{"formula": "Nb3VHf2N6", "sg": "P3m1, trigonal", "xc": "MACE-MPA-0 (machine-learned potential)", "remark": "without LO-TO splitting", "top optical phonon [cm-1]": 513}